Computed values

Rh6HfSiP3 [P-6, hexagonal]; r2SCAN meta-GGA; average volume of hafnium atoms by Bader partitioning: 13.2 Å³; average volume of rhodium atoms by Bader partitioning: 15.3 Å³; average volume of silicon atoms by Bader partitioning: 10.0 Å³; average volume of phosphorus atoms by Bader partitioning: 13.4 Å³
Ag4Cl6F [C2]; r2SCAN+rVV10; average volume of silver atoms by Bader partitioning: 19.1 Å³; average volume of chlorine atoms by Bader partitioning: 27.2 Å³; average volume of fluorine atoms by Bader partitioning: 14.3 Å³